ScTaB₄ [Pmmm, #47], phosphorus at the boron position (site 1 of 2), 25% P; DFT (PBEsol); lattice constant a 3.188 Å; lattice constant b 3.476 Å; lattice constant c 5.688 Å; mean distance from the doped site to its 3 nearest neighbours 1.983 Å; change in volume per atom 13.58 %
K2NaInP2 [C2/c], Pb substituting for In, 1 in 4; PBEsol+D3 (remark: doubtful: it includes the strain energy of another functional's geometry); substitution energy 1.34 eV
(110) NiAgCu₂Al₂ surface [P4mm, #99], 8.6 Å film; AM05 (remark: doubtful: it includes the strain energy of another functional's geometry); surface energy 1.53 J/m²
InGa₃Se₄ [Cm, #8]; PBE+D3; electron effective mass 0.09 electron masses